First-principles data

Ru2TaTi [P4/mmm]; AM05; density of electronic states g(E) within roughly 0.2 eV on either side of the Fermi level: 0.771 states/eV per atom; mean magnitude of the group velocity on the Fermi surface: 3.450 10⁵ m/s